Computed values

chalcopyrite MgSiP₂, neutral Si vacancy defect, 32-atom host supercell / PBEsol / mean radial shift ⟨Δr⟩ of the defect's first neighbours (negative if inward): -0.496 Å / maximum host-atom displacement: 1.404 Å